Simulation summary

V5Cr [P63/mmc] by DFT (PBEsol) → K0 204 GPa
Hf₂CoN₂ [I4/mmm] by PET-OMat-S (machine-learned potential) → elastic stiffness coefficient c44 108.5 GPa, Hill-averaged Poisson ratio 0.252, speed of sound (longitudinal, polycrystalline) 5.818 km/s, vt (polycrystal) 3.352 km/s, θD from elastic constants 488.0 K
WMoSiGe3 [Cm] by DFT (PBEsol) → K0 195 GPa
rock-salt InN [Fm-3m] by r2SCAN meta-GGA → a 4.662 Å
Hf2FeIr2CuGa2 [P-4m2], neutral Fe vacancy, 32-atom cell by r2SCAN+rVV10 → density of states N(E) averaged over approximately EF ± 0.4 eV 0.474 states/eV per atom, spin polarisation of the electronic states near the Fermi level -2.20 %, net μ_spin per cell 3.625 Bohr magnetons, largest single-site spin moment (m_max) 2.227 Bohr magnetons
TiSn3S7Te [P3m1] by DFT (PBEsol) → density of states N(E) averaged over approximately EF ± 0.4 eV 0.304 states/eV per atom
CaZnGe [P-6m2] by MACE-MPA-0 (machine-learned potential) → lowest zone-center optical phonon frequency (negative if imaginary) 50.30 1/cm
TiTaNbMo₆ [Fmm2], Hf substituting for Nb, 1 out of 4 by r2SCAN meta-GGA → a 4.594 Å, cell length b 13.34 Å, lattice parameter c 9.524 Å, mean distance between the dopant and its 8 nearest neighbours 2.804 Å, lattice volume change on a per-atom basis 0.499 %
V₂MnSi₆ [C222] by PBEsol+DMFT → largest screened d-shell local moment in the paramagnetic phase 0.438 Bohr magnetons, max. instantaneous d moment 1.898 Bohr magnetons, mass enhancement m*/m 1.358
Zr₂V₃Pt [P6₃/mmc], (10-10) surface plane, d_slab = 13.2 Å by HSEsol → work function φ 3.6 eV
CaPd₂GeSi [I4mm], Al substituting for Si, 1 out of 5 by DFT (PBEsol) → density of states N(E) averaged over approximately EF ± 0.4 eV 0.515 states/eV per atom
Nb14WZn [P4/mmm], neutral W-on-Nb antisite (site 1 of 5), 32-atom cell, from the pure elements by HSE06 hybrid DFT (remark: doubtful: it includes the strain energy of another functional's geometry) → formation enthalpy 0.0 eV